With HSE06, we obtain for trigonal Ba₃P₂O₂S₆ (P3̄m1, #164) a theoretical VBM–CBM gap of 3.06 eV.
Calculations on cubic Mo₂Co₂₁B₆ (Fm3̄m, #225) with r²SCAN yield a PDOS(EF) of molybdenum 4d orbitals per eV per atom of Mo of 0.51, a PDOS(EF) of cobalt 3d orbitals per eV per atom of Co of 0.87 and a PDOS(EF) of boron 2p orbitals per eV per atom of B of 0.14.
With r²SCAN, we obtain for orthorhombic Sr₃PtZn₂ (Pnma, #62) an electronic density of states at the Fermi level N(EF) of 0.67 per eV per atom.
Calculations on orthorhombic BaCaAuZn (Amm2, #38) with r²SCAN (remark: metallic, and in good metals electrons carry most of the heat) yield a K/μ of 2.66, a longitudinal wave speed cL of 2.75 km/s, a speed of sound (transverse waves) of 1.38 km/s, an average speed of sound of 1.54 km/s, a θ_Debye of 147 K and a minimum phonon thermal conductivity of 0.31 W/(m K).
With r²SCAN+rVV10, we obtain for rhombohedral CsPuTe₂ (R3̄m, #166) a Cs 5p PDOS per atom integrated over occupied states of 6.0, a normalized first moment of the occupied Cs 5p projected density of states about the VBM of -9.40 eV, a Pu 6d PDOS per atom integrated over occupied states of 2.0, a Pu 5f PDOS per atom integrated over occupied states of 5.3, a normalized first moment of the occupied Pu 5f projected density of states about the VBM of -1.23 eV and a Te 5s PDOS per atom integrated over occupied states of 1.7.
With r²SCAN, we obtain for tetragonal Ba₂AgGa₄Ge₃ (P4̄m2, #115) a closest Ga–Ge contact distance of 2.62 Å, a closest Ag–Ga contact distance of 2.69 Å and a closest Ba–Ga contact distance of 3.51 Å.
Calculations on AlGePo (R-3m) with r²SCAN+rVV10 yield a principal component of the electric field gradient at the aluminum site of -3.09 ×10²¹ V/m², an aluminum electric field gradient (EFG) asymmetry parameter of 0.00, a magnitude of CQ(Al) of 10.9 MHz, a max. NQR freq. (Al) of 3.28 MHz, a principal component of the electric field gradient at the germanium site of -7.29 ×10²¹ V/m² and a germanium electric field gradient (EFG) asymmetry parameter of 0.00.
Calculations on monoclinic Li₃CrNp₂Se₆ (C2/m, #12) with r²SCAN yield a closest Cr–Se contact distance of 2.62 Å, a closest Li–Se contact distance of 2.65 Å and a closest Np–Se contact distance of 2.90 Å.